Calculated properties

monoclinic MgZrF6 (magnesium fluorozirconate) in P21/c, monoclinic | r²SCAN | magnetic moment: 0.0 μB per atom
trigonal Hf3PdPtAuAl2Sb in P3m1, trigonal | r²SCAN | magnetic moment: 0.0 μB per atom
rhombohedral Sr8Ti7SiO24 in R-3, rhombohedral | r²SCAN | magnetic moment: 0.0 μB per atom
rhombohedral Ti4GaC3Te in R3m, rhombohedral | r²SCAN | magnetic moment: 0.0 μB per atom
monoclinic PdGaOsAsTe2 in P21/c, monoclinic | r2SCAN+rVV10 | magnetic moment: 0.0 μB per atom
monoclinic Na3NbO4 (trisodium niobate) in P2/c, monoclinic | r²SCAN | magnetic moment: 0.0 μB per atom
namansilite (NaMnSi2O6) | r²SCAN | magnetic moment: 0.4 μB per atom
rhombohedral SiC (carborundum) in R-3m, rhombohedral | r²SCAN | magnetic moment: 0.0 μB per atom